First-principles data

Compound  Symmetry  Case  Functional  Remark  Result
CoCuSn2  P-3m1  (10-10) face, 13.8-Å-thick slab  r2SCAN  -  average DOS within approximately ±0.2 eV of the Fermi level 0.632 states/eV per atom
BaRhIrSn2  I-4m2  -  PBEsol  -  average DOS within approximately ±0.2 eV of the Fermi level 0.419 states/eV per atom; polycrystalline shear modulus in the Voigt-Reuss-Hill approximation 39.96 GPa; aggregate Young's modulus Y (VRH) 102.3 GPa; elastic stiffness c11 136.2 GPa; elastic stiffness c12 61.68 GPa; elastic stiffness c13 56.20 GPa
In4SbTe3  I4/mmm  (100) face, 15.3-Å-thick slab  r2SCAN+SOC  doubtful  average DOS within approximately ±0.2 eV of the Fermi level 0.374 states/eV per atom
Fe5WSi4  -  slab model of the (110) surface, thickness ≈ 8 Å, indices referred to the ordered cell  BEEF-vdW  -  average DOS within approximately ±0.2 eV of the Fermi level 0.765 states/eV per atom
Ti5Zn4Al  P4/mmm  (110) face, 5.9-Å-thick slab  PBEsol  -  average DOS within approximately ±0.2 eV of the Fermi level 1.318 states/eV per atom; maximum local spin moment 0.000 Bohr magnetons
Ta5Mo  Cmmm  -  r2SCAN  -  average DOS within approximately ±0.2 eV of the Fermi level 1.047 states/eV per atom
D019 MoIr3  -  (10-10) face, 14.2-Å-thick slab  N12  -  average DOS within approximately ±0.2 eV of the Fermi level 0.809 states/eV per atom
Ta4FeCo  I422  -  HSE06  -  average DOS within approximately ±0.2 eV of the Fermi level 0.641 states/eV per atom